r²SCAN+rVV10 predicts that a surface Au atom (bonded to 9 Au, and to Mo of the adsorbate; 0.1 Å above the adsorbate-free surface's top heavy atom) beside the adsorbed product of the step MoO2Cl2 → MoO2Cl* + Cl* on clean Au(111) surface (coverage 0.86 × 10¹⁴ cm⁻²) (remark: the real surface's full reconstruction is left out; the product may have lower forms) has a shortest Au-Au bond distance of 2.86 angstrom, a longest Au–Au bond length of 2.98 angstrom and an Au–Mo bond length to the adsorbate of 2.74 angstrom.